| Compound | Space group | Theory | Remark | Mixing energy relative to AgTlSe$_{2}$ and AgTlTe$_{2}$ in the R$\bar{3}$m structure [meV/atom] |
|---|---|---|---|---|
| Ag$_{3}$Tl$_{3}$Te$_{4}$Se$_{2}$ | #12 | DFT-HSE06 | doubtful: the reference from which the result counts may be unsound | 5.518 |
| Ag$_{3}$Tl$_{3}$Te$_{5}$Se | #8 | DFT-HSE06 | doubtful: the reference from which the result counts may be unsound | 4.568 |